First-principles data

1. BaCd2CSe in P3m1, #156: r²SCAN calculated direct band gap 0.215 eV
2. YScAlInN4 in Cm, +2.4% uniaxial strain along [001], other dimensions held: r²SCAN calculated band-gap energy 1.84 eV
3. AgCuAl2 in Pmm2, #25, +1.5% uniaxial strain along [001]: GGA-PBE cell volume per atom 15.4 Å³/atom
4. Ge2Si5C5 in Cm, at 16 GPa: GGA-PBE (remark: doubtful: the cell isn't fully relaxed) cell volume per atom 11.8 Å³/atom
5. CSi2N4 in P21/m: GFN1-xTB (tight binding) cell volume per atom 9.4 Å³/atom
6. Na3LiNb4O12 in C2, +0.75% biaxial strain in the (001) plane: GGA-PBEsol (remark: doubtful) direction-averaged hole mass mh (harmonic mean) 2.763 m0
7. SiSn in Cm: DFT-LDA cell volume per atom 26.2 Å³/atom
8. TiWRu2 in P4/mmm, #123, -1.5% biaxial strain in the (001) plane: GGA-PBEsol out-of-plane strain normal to (001) 1.818 %
9. potassium tritelluride in Pnma, #62, +2.4% shear strain between [010] and [001]: PBE0 calculated direct band gap 2.274 eV
10. ScYAlN3 in P3m1, #156: GGA-PBE direction-averaged hole mass mh (harmonic mean) 0.433 m0
11. HfTa2MoC4 in Pmm2, #25: PET-OMAD-S (machine-learned potential) E_form -0.59 eV/atom
12. PbHgSSe in P-6m2: GGA-PBE mean density of states in a window of roughly ±0.2 eV centred on EF 0.156 states/eV per atom
13. TlIn in R-3m, #166: DFT-LDA mean density of states in a window of roughly ±0.2 eV centred on EF 0.442 states/eV per atom, mean Fermi velocity ⟨vF⟩ 12.36 10⁵ m/s
14. GeSiS2Se2 in C2, #5, C2 order with 50% unlike pairs: PET-OMAD-S (machine-learned potential) incompressibility 21 GPa
15. La2NiTiO6 in Fm-3m, #225: SevenNet-0 (machine-learned potential) cell volume per atom 12.2 Å³/atom
16. ordered GaP0.75Sb0.25 in Amm2, #38: B3PW91 calculated band-gap energy 1.14 eV